DFT results

Formula	Symmetry	Method	Spin polarisation P of the electric current [%]	Smallest principal value of the plasma frequency tensor [eV]	Intraband plasma frequency maximised over crystal directions [eV]	ρ × λ [10⁻¹⁶ Ω m²]	ρλ along the best axis [10⁻¹⁶ Ω m²]	Highest ρλ among the transport axes [10⁻¹⁶ Ω m²]
triiron silicide	#221	DFT-r2SCAN	60	5.58	5.58	9.2	9.2	9.2